1. RuSbTi (No. 216), at the lattice parameters of TiNiSb: DFT (PBEsol) calculated band gap 0.00 eV
2. As<sub>3</sub>BiSn<sub>6</sub> (No. 166): r²SCAN+D3(BJ) formation energy per atom 0.27 eV/atom
3. AgCrSSe (R3m), +1.5% uniaxial strain along [0001]: PBEsol+U magnetic moment per atom 0.75 μB/atom
4. HfZrSi2O8 (I-4m2): HSE06@PBE calculated band gap 6.83 eV